First-principles data

Q: What does r2SCAN+SOC give for HfZr2NbN4 in R3m, no. 160?
A: The DOS near E_F (about ±0.2 eV) is 0.354 states/eV per atom.

Task: estimate the hybrid DFT (HSE06) result for the neutral V_Zr defect (site 1 of 2) in Lu4Zr3O12 in P-1, no. 2 (38-site supercell).
Answer: mean radial shift ⟨Δr⟩ of the defect's first neighbours (negative if inward) 0.193 angstrom and maximum host-atom displacement 0.618 angstrom

Q: What does DFT (PBEsol) give for Br substituting for Te in USbTe in P4/nmm (1 in 8)?
A: The unit-cell edge length a is 4.243 angstrom, the cell length c is 8.822 angstrom, the mean dopant-site bond length (CN = 5) is 3.120 angstrom and the change in average atomic volume is -0.269 %.

Q: What does optPBE-vdW give for RbMgCrBr6 in P312, no. 149?
A: The hole effective mass m_h* harmonically averaged over directions is 4.856 m_0 and the largest local magnetic moment (spin contribution) is 2.903 μ_B.

Task: estimate the hybrid DFT (HSE06) result for the Zn3Se2Te(010) surface in Cc, no. 9 (d_slab = 12.3 Å).
Answer: electron affinity χ 3.5 eV

Task: estimate the DFT (r2SCAN) result for the Au_Pt defect in MgLaPtGe2 in I-4m2, no. 119 (1/5 substitution).
Answer: unit-cell edge length a 4.273 angstrom, cell length c 11.08 angstrom, mean dopant-site bond length (CN = 4) 2.687 angstrom and change in average atomic volume 0.906 %

Q: What does hybrid DFT (HSE06) give for Ta5V4Mo in Cm, no. 8?
A: The formation energy from the elements is 0.0 eV per atom.

Q: What does DFT (PBEsol) give for the Zn_Ni defect (site 2 of 3) in MnFe3PtNi3 in Imm2, no. 44 (8.33% Zn doping)?
A: The unit-cell edge length a is 3.583 angstrom, the unit cell dimension b is 3.581 angstrom, the cell length c is 14.45 angstrom, the mean dopant-site bond length (CN = 12) is 2.536 angstrom and the change in average atomic volume is 0.945 %.